Mg2Cd3STe4 (space group Cm, monoclinic), uniaxial strain ∥ [010]: -2.4%; DFT-LDA (remark: doubtful); directionally averaged hole effective mass (harmonic mean) 0.521 m_e
Hf3ZrO8 (space group P1), +1.5% shear strain between [010] and [001]; GGA-PBEsol (remark: doubtful); directionally averaged hole effective mass (harmonic mean) 2.660 m_e
Ga4Al2P3As3 (space group Cm, monoclinic), uniaxial strain ∥ [010]: +2%; GGA-PBEsol; directionally averaged hole effective mass (harmonic mean) 0.194 m_e
YInAlN3 (space group P21, monoclinic), +1.2% shear deformation between [100] and [010]; GGA-PBEsol (remark: doubtful); directionally averaged hole effective mass (harmonic mean) 1.881 m_e
Lu2YAl3O9 (space group Cmmm); GGA-PBE; directionally averaged hole effective mass (harmonic mean) 0.756 m_e
InGaS2 (space group R3m, rhombohedral), (0001) in-plane biaxial strain of +2%; PBE+D3(BJ); directionally averaged hole effective mass (harmonic mean) 0.253 m_e; strain-induced change in total energy 5.802 meV atom⁻¹; ⟨σ∥⟩ (tension positive) 1.985 GPa
cubic perovskite cesium cadmium fluoride (space group Pm-3m, cubic), (001) in-plane biaxial strain of -2.4%, no out-of-plane cell relaxation; DFT-LDA (remark: doubtful); directionally averaged hole effective mass (harmonic mean) 0.876 m_e
GeSiO4 (space group Pc, monoclinic), uniaxial strain ∥ [010]: +1.5%; GGA-PBE; directionally averaged hole effective mass (harmonic mean) 2.504 m_e
Mg2ZnO3 (space group P-3m1, trigonal), uniaxial strain ∥ [0001]: +3%; DFT-LDA; directionally averaged hole effective mass (harmonic mean) 1.049 m_e
In3Ga2N5 (space group R-3m, rhombohedral), with the lattice vectors of Sc3Ga2N5; GGA-PBE; directionally averaged hole effective mass (harmonic mean) 0.635 m_e
NaH2N (space group I-4, tetragonal), at 2 GPa; GGA-PBEsol (remark: doubtful); directionally averaged hole effective mass (harmonic mean) 4.401 m_e
B6P5N (space group Cm, monoclinic), +1.5% shear deformation between [100] and [010]; GFN1-xTB (tight binding); directionally averaged hole effective mass (harmonic mean) 0.305 m_e; strain-induced change in total energy 1.213 meV atom⁻¹; shearing stress (τ) 2.399 GPa